Computed values

At the r2SCAN+rVV10 level, the (11-20) surface of B4PAs2Sb (R3m) (5.1 Å film) shows a workfunction of 5.46 eV.
At the vdW-DF2 level, Ni2 Ti2 Zn3 (10-11) (R-3m) (10.7 Å slab) shows a workfunction of 3.72 eV.
At the DFT-PBEsol level, the (10-10) surface of ScCu3Ga2 (P63/mmc) (7.2 Å film) shows a workfunction of 4.46 eV.
At the DFT (LDA) level, Ir4 Ni5 (100) (I4/mmm) (7.8 Å slab) shows a workfunction of 4.46 eV.
According to PBEsol+D3(BJ), Br at the Te position (Br_{Te}) (next to 1 Bi and 5 Sb) in a sheet of Bi1 Sb3 Se4 Te2 (substituted fraction x = 1/4) has a workfunction of 4.66 eV.
According to optPBE-vdW, Ir1 Np1 Sn1 (10-10) (P-62m) (6.3 Å slab) has a workfunction of 3.44 eV.
According to DFT-PBEsol, As2 Ca1 (001) (Pnma) (15.5 Å slab) has a workfunction of 3.48 eV.
At the DFT (r2SCAN) level, Au5 La1 Y4 (110) (P4/mmm) (5.0 Å slab) shows a workfunction of 3.16 eV.
According to MS1, La1 P1 Rh1 (11-20) (P6_3/mmc) (6.1 Å slab) has a workfunction of 3.22 eV.
At the HISS level, In1 Pd3 (311) (Pm-3m) (3.6 Å slab) shows a workfunction of 4.52 eV.
At the hybrid DFT (HSE06) level, Co1 Fe1 Ni4 Pt4 (110) (P4mm) (3.8 Å slab) shows a workfunction of 4.95 eV.
According to DFT-PBEsol, the (010) surface of monoclinic Cu2SiS3 (Cc) (5.5 Å film) has a workfunction of 5.43 eV.
According to DFT (r2SCAN), Hf2 Ni2 Zn3 (100) (C2/m) (8.2 Å slab) has a workfunction of 3.81 eV.
According to DFT-PBEsol, La1 Ni1 O4 Sr1 (100) (I4mm) (7.6 Å slab) (remark: doubtful) has a workfunction of 3.76 eV.
According to BEEF-vdW, Ir1 La1 O4 (001) (P2_1/c) (11.1 Å slab) has a workfunction of 4.54 eV.
At the DFT-PBEsol level, a film with its surfaces parallel to the (110) planes of In3 Pd1 Sc4 (about 9 Å thick, orientation given in the ordered crystal's axes, with aluminum in place of the outermost indium) shows a workfunction of 3.74 eV.
According to DFT (r2SCAN), Mo1 V6 W5 (001) (Immm) (19.3 Å slab) has a workfunction of 4.87 eV.
According to DFT-PBEsol, a film with its surfaces parallel to the (100) planes of Au1 Ga2 In1 La1 (thickness ≈ 9 Å, indexed as {100} in the underlying tetragonal cell, Al substituted for the outermost Ga) has a workfunction of 4.08 eV.
At the hybrid DFT (HSE06) level, Ag1 Cu5 Zn4 (110) (P4/mmm) (4.2 Å slab) (remark: doubtful: the cells may differ in a second way, such as a distortion that only some of them made, so their differences needn't come from the stated change) shows a workfunction of 4.34 eV.
According to DFT-PBEsol, the (111) surface of VRh3 (Pm-3m) (8.7 Å film) has a workfunction of 5.14 eV.
At the vdW-DF2 level, Ga1 Ti3 Zn2 (100) (Cmmm) (7.9 Å slab) shows a workfunction of 4.28 eV.
At the DFT (r2SCAN) level, Ba1 Sr2 Zn1 (110) (P4mm) (11.4 Å slab) shows a workfunction of 2.56 eV.
At the DFT-PBEsol level, the (10-10) surface of Mg3Y3Cu2Ga (P-62m) (6.4 Å film) shows a workfunction of 3.13 eV.
At the hybrid DFT (HSE06) level, a (001) film of BaCuSe2 (about 9 Å thick (on the ordered crystal's own axes), with Te for the outermost Se) shows a workfunction of 5.73 eV.
According to r2SCAN+rVV10, Ca1 Ir2 Sc1 Ta1 (100) (I-4m2) (8.7 Å slab) has a workfunction of 3.56 eV.
According to hybrid DFT (HSE06), Fe1 Ni1 Si2 Zr1 (100) (I-4m2) (5.6 Å slab) (remark: doubtful) has a workfunction of 4.53 eV.
According to DFT (LDA), Co1 Mo2 Ni1 Si2 (11-20) (R3m) (5.8 Å slab) (remark: doubtful) has a workfunction of 4.91 eV.
At the DFT-PBEsol level, C1 P1 Sc3 (110) (Cmcm) (13.3 Å slab) shows a workfunction of 3.38 eV.
At the DFT (r2SCAN) level, Au3 Pt1 (110) (Pmmm) (11.6 Å slab) shows a workfunction of 5.37 eV.
According to hybrid DFT (HSE06), the (001) surface of Mn5Ga6 (Immm) (11.8 Å film) has a workfunction of 4.29 eV.
At the hybrid DFT (HSE06) level, In2 Te1 (001) (C2/m) (12.4 Å slab) (remark: doubtful) shows a workfunction of 4.31 eV.
According to DFT (r2SCAN), Al4 Co1 Pt2 (0001) (R-3m) (13.5 Å slab) (remark: doubtful) has a workfunction of 4.33 eV.